DFT results

| formula | space group | system | theory | remark | apparent carrier concentration from the magnitude of the mean Hall coefficient at 295 K [×10²² cm⁻³] | Hall mobility per nm of mean free path at 295 K [cm² V⁻¹ s⁻¹] |
|---|---|---|---|---|---|---|
| tetragonal Ca2Cu6P5 | #139 | r2SCAN lattice parameters and atomic positions | HSE06 + Boltzmann transport with a constant mean free path | the same calculation in r2SCAN missed its lab check | 0.441 | 4.06 |
| tetragonal CuLi2Sn2 | #141 | r2SCAN lattice parameters and atomic positions | LAK + Boltzmann transport with a constant mean free path | the same calculation in r2SCAN missed its lab check | 1.26 | 2.96 |
| cubic Lu3Ni6Si2 | #229 | r2SCAN lattice parameters and atomic positions | LAK + Boltzmann transport with a constant mean free path | the same calculation in r2SCAN missed its lab check | 0.318 | 3.31 |
| thiospinel Co2NiS4 | - | r2SCAN lattice parameters and atomic positions | r2SCAN + Boltzmann transport with a constant mean free path | this method missed its lab check | 1.42 | 1.98 |
| TiP-type AsZr | - | r2SCAN lattice parameters and atomic positions | PBEsol + Boltzmann transport with a constant mean free path | the same calculation in r2SCAN missed its lab check | 0.677 | 3.26 |
| delta-H2Zr | #225 | r2SCAN lattice parameters and atomic positions | PBEsol + Boltzmann transport with a constant mean free path | the same calculation in r2SCAN missed its lab check; the lattice has imaginary phonons at 295 K in one or more functionals | 4.87 | 0.966 |
| ZrGa2 | Cmmm | r2SCAN structure, axes a < c < b | r2SCAN + Boltzmann transport with a constant mean free path | this method missed its lab check | 1.54 | 2.22 |
| monoclinic Pt3Ta | #11 | r²SCAN geometry, a < b < c setting | r2SCAN + spin-orbit coupling + Boltzmann transport with a constant mean free path | the same calculation in r2SCAN missed its lab check; so anisotropic that a polycrystal's value can lie far from the mean | 1.28 | 1.55 |